DFT results

α-SiO2(0001) (quartz) bearing 9.7 geminal Si-OH groups per nm², ordered monolayer of the aminosilane C16H37NSi (O-H* + R-SiMe2(NMe2) → O-SiMe2R* + HNMe2, R = dodecyl) by rev-vdW-DF2 (remark: not checked against measurements; a small difference, which magnifies errors) -> reaction energy ΔEr per molecule inserted into the monolayer (from 1.95 to 2.44 molecules/nm², negative if downhill) -1.1 eV, reaction energy ΔEr per molecule inserted into the monolayer (from 2.44 to 3.25 molecules/nm², negative if downhill) -0.1 eV
monoclinic HfO2 in P21/c, Sc on Hf's site, net spin 1 μB at charge 0 and 0 μB at charge -1 by HISS (remark: the same atoms are lower as another defect) -> mass-weighted displacement ΔQ between charge states 0 and -1 3.19 amu^½ Å, maximum atomic displacement between charge states 0 and -1 0.17 angstrom
amorphous InGaZnO4 of low density (5.53 g/cm³), Ga atom (bonded to 4 O; 3.53 Å from the defect) at an O vacancy holding one H (charge +1; as H on metal; the missing O was bonded to 1 In and 2 Ga; nearest metals Ga at 1.7 Å, In at 2.2 Å, Ga at 2.5 Å, Zn at 3.0 Å and Ga at 3.5 Å) by LAK on r2SCAN geometries (remark: such values missed their lab check; a learned potential made the glass) -> NQCC C_Q for Ga-71 12.2 MHz
B in place of one Ru atom 0.3 Å below the Ru(10-11) surface by rev-vdW-DF2 (remark: this method missed its lab check on pure metals) -> E_form(B_Ru) with respect to BH3(g) − 3/2 H2(g) and solid Ru -0.68 eV, seg. energy (ref. like site at depth 4.4 Å, negative favors this site) -1.55 eV